formula; symmetry; system; functional; remark; result
oxygen vacancy with added NH near the interface of Al2O3 on silicon(001); -; 0.2 Å deep in a-Al2O3 from interface 1 (top (001) surface of Si); HISS; "one site in one model; shallow levels aren't counted"; stable charge across the gap of Si 0.00 e
4H-SiC; P63mc; Si on C's site next to Ti on Si's site, in its lowest form at each charge; DFT (r2SCAN); not checked against measurements; "transition level above valence band (+1/0) 0.39 eV; pressure coefficient of the transition level's height above the valence band (+1/0) 4 meV/GPa; pressure coefficient of the transition level's depth below the conduction band (+1/0) -2 meV/GPa"